According to DD-PBE0 on HSE06 geometries, the W(Si) defect in 4H-silicon carbide (4H polytype, charge +1, spin 1/2, on the quasi-cubic site of Si, about Cs symmetry, nucleus: Si with 4 C at 1.87 to 1.88 Å, 3.14 Å from the atom with the most spin, mean of 2 alike) has a local spin population from Voronoi analysis of 0.022 electrons.
At the HSE06 level, the Nb(i) defect in c-silicon (charge 0, spin 1/2, about C3v symmetry, nucleus: Si with 4 Si at 2.35 to 2.48 Å and 1 Nb at 2.74 Å, 2.74 Å from the atom with the most spin, mean of 3 alike) (remark: sensitive to the k-mesh) shows a local spin population from Voronoi analysis of 0.072 electrons, an atomic s spin population ρs (PAW sphere) of 0.001 electrons and a PAW-sphere p spin population of the atom of 0.027 electrons.
At the DD-PBE0 on HSE06 geometries level, the V(Hf) defect in hafnia (HfO2) (Pca21) (charge -1, spin 1/2, about C1 symmetry, nucleus: Hf with 7 O at 1.98 to 2.27 Å, 4.59 Å from the atom with the most spin) (remark: the state is in doubt; the electron may be partly the host's own) shows a local spin population from Voronoi analysis of 0.000 electrons.
At the r2SCAN on HSE06 geometries level, the H(i) defect in beta-silicon nitride (P63/m) (charge 0, spin 1/2, about C3h symmetry, nucleus: Si with 4 N at 1.73 to 1.74 Å, 2.68 Å from the atom with the most spin, mean of 3 alike) (remark: this charge is never the stable one) shows a local spin population from Voronoi analysis of -0.001 electrons.